{"formula": "rutile GeO2", "sg": "No. 136", "case": "La–vacancy pair moving on the Ge sublattice, q=-5", "xc": "r2SCAN meta-GGA", "migration barrier along [0 0 1] [eV]": 2.68, "peak energy of the highest guest-atom jump [eV]": 1.10, "upper bound on the migration barrier in the (1 -1 0) plane [eV]": 2.88, "upper limit of the migration energy for three-dimensional diffusion [eV]": 3.14}
{"formula": "HfO2", "case": "O migration by the vacancy mechanism, monoclinic, charge +2", "xc": "RPA+ on r2SCAN's orbitals", "remark": "not checked against measurements", "barrier height for a single migration step of 2.57 Å (second-shortest distance) [eV]": 0.37}
{"formula": "4H-SiC", "case": "Ar diffusing interstitially, q=0", "xc": "CCSD(T) embedded in RPA+", "remark": "At the highest saddle the closed shell isn't the lowest electronic state; r2SCAN's value in the smaller cell, where this and the later corrections are taken, differs from the larger cell's by 0.28 eV; The region's orbitals weren't clearly set apart from the rest in both structures, so the two regions may not be alike; this method missed its lab check", "migration energy within the (0 0 1) plane [eV]": 1.99}
{"formula": "GaAs", "case": "Cl diffusing interstitially, q=+1", "xc": "r2SCAN meta-GGA", "remark": "not checked against measurements", "three-dimensional diffusion barrier [eV]": 1.20}
{"formula": "diamond-cubic C", "sg": "No. 227", "case": "Cr diffusing interstitially, q=0", "xc": "r2SCAN meta-GGA", "remark": "At the highest saddle the closed shell isn't the lowest electronic state", "three-dimensional migration energy [eV]": 3.28}
{"formula": "A15 AuV3", "case": "vanadium diffusion via vacancies, path: the easiest", "xc": "r2SCAN on a learned potential's paths", "diffusion barrier [eV]": 0.99}
{"formula": "monoclinic ZrO2", "case": "Co diffusing interstitially, q=+2, unpaired electrons: 1", "xc": "RPA+ on r2SCAN's orbitals", "remark": "If the spin changes on the way, to 3 unpaired electrons, the barrier in r2SCAN could be as low as 2.90 eV; If the spin changes on the way, to 3 unpaired electrons, the barrier in HSE06 could be as low as 2.59 eV; this method missed its lab check", "migration barrier along [1 0 1] [eV]": 3.52}
{"formula": "β-Ga2O3", "sg": "No. 12", "case": "Zn–vacancy pair moving on the Ga sublattice, q=-4", "xc": "r2SCAN meta-GGA", "remark": "The guest and the vacancy have formal charges of one sign, so they may repel, and be kept together only by the definition", "migration barrier along [0 0 1] [eV]": 2.06, "peak energy of the highest guest-atom jump [eV]": 1.14, "upper bound on the migration barrier in the (1 0 0) plane [eV]": 2.26, "upper limit of the migration energy for three-dimensional diffusion [eV]": 2.28}
{"formula": "GaSb", "case": "Ar diffusing interstitially, q=0", "xc": "HSE06 hybrid DFT", "three-dimensional migration energy [eV]": 1.31}
{"formula": "hexagonal BN", "case": "Br diffusing interstitially, q=+1", "xc": "RPA+ on HSE06's orbitals", "remark": "this method missed its lab check", "migration energy within the (0 0 1) plane [eV]": 0.19}
{"formula": "ZnO", "case": "Ag diffusing interstitially, q=+1", "xc": "RPA+ on r2SCAN's orbitals", "remark": "this method missed its lab check", "migration energy within the (0 0 1) plane [eV]": 0.47}
{"formula": "Bi2SrO4", "sg": "No. 12", "case": "Sr diffusion via vacancies, ion charge: 2, path: the easiest", "xc": "HSE06 on a learned potential's paths", "diffusion barrier [eV]": 0.73}